DFT results

SnSe3 (P4/mmm) by DFT-r2SCAN (remark: doubtful) => lowest optical phonon at the zone centre (negative if imaginary) 50.72 cm⁻¹
BaHSI (P6_3mc) by DFT-HSE06 => lowest optical phonon at the zone centre (negative if imaginary) 28.95 cm⁻¹
LaHfNi2Ge2 (P-3m1) by MACE-MPA-0 (machine-learned potential) => lowest optical phonon at the zone centre (negative if imaginary) 85.22 cm⁻¹
ordered ScTe0.5Se1.5 (P1), -4.5% biaxial strain parallel to (010), zero out-of-plane strain by DFT-PBEsol => lowest optical phonon at the zone centre (negative if imaginary) 43.41 cm⁻¹
ordered GaAs0.8Sb0.2 (R3m) by BEEF-vdW => lowest optical phonon at the zone centre (negative if imaginary) 26.93 cm⁻¹
Ga5N2P2As (R3m), constrained to the Al5N2P2As lattice by MACE-MPA-0 (machine-learned potential) => lowest optical phonon at the zone centre (negative if imaginary) 47.52 cm⁻¹
Te4Sb3AsSe2 (Cm) by rVV10 => lowest optical phonon at the zone centre (negative if imaginary) 38.81 cm⁻¹
NbRhNi (P6_3/mmc) by DFT-r2SCAN => lowest optical phonon at the zone centre (negative if imaginary) 98.23 cm⁻¹
ThNBr (P4/nmm), -1.5% biaxial strain parallel to (001), zero out-of-plane strain by DFT-HSE06 (remark: doubtful: it relaxed to a cell whose proportions differ from the given one's by over 8%) => lowest optical phonon at the zone centre (negative if imaginary) 70.25 cm⁻¹
ZrTiCo2Cu2In2 (P-4m2) by DFT-r2SCAN => lowest optical phonon at the zone centre (negative if imaginary) 66.80 cm⁻¹
In4GaAsSb4 (Imm2), +2.4% biaxial strain parallel to (001), zero out-of-plane strain by DFT-PBEsol => lowest optical phonon at the zone centre (negative if imaginary) 35.30 cm⁻¹
In3BP3Sb (P3m1) by DFT-HSE06 => lowest optical phonon at the zone centre (negative if imaginary) 24.31 cm⁻¹
HfZr2TiO8 (Pm) by DFT-PBEsol => lowest optical phonon at the zone centre (negative if imaginary) 18.38 cm⁻¹, mean electronic relative permittivity 3.412, long-wavelength refractive index (mean over directions) 1.847
Cu2GeS3 (Imm2) by CHGNet 0.3.0 (machine-learned potential) => lowest optical phonon at the zone centre (negative if imaginary) 36.75 cm⁻¹
ordered InP0.5As0.5 (P3m1), (0001)-plane biaxial strain: -2.4% by SevenNet-0 (machine-learned potential) => lowest optical phonon at the zone centre (negative if imaginary) 28.67 cm⁻¹
GaBNAs (Amm2) by PET-OMat-S+D3(BJ) (machine-learned potential) => lowest optical phonon at the zone centre (negative if imaginary) 155.5 cm⁻¹